Al₂InScSb₄ [P3m1], superlattice with a 1 + 1 repeat by DFT (r2SCAN) → volume per atom 29.0 Å^3/atom
1T-TaSe2 [P-3m1] by HSE06+D3(BJ) (remark: doubtful: it includes the strain energy of another functional's geometry) → formation energy per atom -0.87 eV per atom
Sc4Te2SeS [R3m], 2 + 2 superlattice by DFT-PBEsol → formation energy per atom -1.55 eV per atom
Au2Zn3Cu3 [Pmmn], 2 + 2 superlattice by PET-OMat-S (machine-learned potential) → formation energy per atom -0.13 eV per atom
Mn2SSe2, sheet, two layers, turned 180°, Se over S by DFT (LDA) → net magnetization 1.23 μB per atom
SnMgSi₂O₆, freestanding sheet by DFT (LDA) → calculated E_g 3.80 eV
NiCoPdPt₃Si₃Ge₃ [Pm], superlattice with a 1 + 1 repeat by MACE-MPA-0 (machine-learned potential) → Voigt–Reuss–Hill shear modulus 49.87 GPa, Young's modulus (Voigt–Reuss–Hill average) 135.5 GPa, highest Γ-point phonon frequency of the simulation cell 330.8 cm^-1, isotropic Poisson ratio (VRH) 0.358, longitudinal acoustic velocity (polycrystalline average) 4.593 km/s, polycrystalline shear wave velocity 2.159 km/s
Pt₂CoMn [P4/mmm] by DFT (r2SCAN) (remark: not the ground state) → density of states within about 0.4 eV of the Fermi energy 0.570 states/eV per atom, spin polarisation of the electronic states near the Fermi level -17.73 %, largest single-site spin moment (m_max) 4.047 μ_B